DFT results

Calculations on the gas-phase reaction PH2(tBu) → PH + isobutane with PBE0-D3(BJ) (remark: not checked against measurements) yield an enthalpy of reaction at 298 K of 194.1 kJ/mol and an entropy of reaction, ΔS_rxn (T = 298 K, P = 1 bar) of 148 J/(mol K).
With PBE0-D3(BJ)//ωB97X-D3(BJ), we obtain for the gas-phase insertion SiH2Cl2 + SiH2 → SiH3SiHCl2 a ΔH_rxn at 298 K of -246.9 kJ/mol.
With PBE0-D3(BJ), we obtain for the gas-phase reaction Ga(NiPr2)3 → Ga(NHiPr)(NiPr2)2 + propene (remark: not checked against measurements) an enthalpy of reaction at 298 K of 51.8 kJ/mol and an entropy of reaction, ΔS_rxn (T = 298 K, P = 1 bar) of 211 J/(mol K).
Calculations on the gas-phase ligand exchange Ru(C2H5)Cp(CO)2 + SiH3N(CH3)2 → Ru(N(CH3)2)Cp(CO)2 + SiH3CH2CH3 with PW6B95-D3(BJ)//ωB97X-D3(BJ) (remark: not checked against measurements) yield a ΔH_rxn at 298 K of 69.3 kJ/mol.
Calculations on the gas-phase reaction CH2CHNCH2 → CH2NH + C2H2 with PBE0-D3(BJ) (remark: not checked against measurements) yield an enthalpy of reaction at 298 K of 182.8 kJ/mol and a ΔS_reaction (T = 298 K, P = 1 bar) of 147 J/(mol K).
Calculations on the gas-phase reaction TaF4(OiPr) → TaHF4 + Me2CO with ωB97M(2)//PBE0-D3(BJ) (remark: not checked against measurements) yield an enthalpy of reaction at 298 K of 220.1 kJ/mol.
Calculations on TaF5 + AlH(CH3)2 → TaHF4 + Al(CH3)2F (gas-phase ligand exchange) with r²SCAN-D4//ωB97X-D3(BJ) (remark: not checked against measurements) yield a ΔH_rxn at 298 K of -18.2 kJ/mol.
With ωB97M-V//PBE0-D3(BJ), we obtain for the gas-phase reaction AsH2(NiPr2) → AsH3 + iPrN=CMe2 (remark: not checked against measurements) an enthalpy of reaction at 298 K of 28.0 kJ/mol, a Δ_rG (298 K, 1 bar) of -24 kJ/mol, a Δ_rG (500 K, 1 bar) of -59 kJ/mol and a Δ_rG (700 K, 1 bar) of -93 kJ/mol.
Calculations on the gas-phase reaction As(NHMe)3 → AsH(NHMe)2 + HN=CH2 with ωB97M-V//PBE0-D3(BJ) (remark: not checked against measurements) yield an enthalpy of reaction at 298 K of 113.2 kJ/mol, a Δ_rG (298 K, 1 bar) of 64 kJ/mol, a Δ_rG (500 K, 1 bar) of 29 kJ/mol and a Δ_rG (700 K, 1 bar) of -4 kJ/mol.
Calculations on the gas-phase reaction ZrCl3(NHEt) → ZrCl3(NH2) + C2H4 with CCSD(T)//PBE0-D3(BJ) (remark: not checked against measurements) yield an enthalpy of reaction at 298 K of 74.5 kJ/mol.
Calculations on the gas-phase reaction Al(iBu)Cl2 → AlHCl2 + Me2C=CH2 with r²SCAN-D4//PBE0-D3(BJ) (remark: not checked against measurements) yield an enthalpy of reaction at 298 K of 115.3 kJ/mol.
Calculations on the gas-phase reaction PtI2 → PtI + I with ωB97M-V//PBE0-D3(BJ) (remark: not checked against measurements; spin-orbit coupling is treated only roughly; the program warned about an electronic state) yield an enthalpy of reaction at 298 K of 206.2 kJ/mol.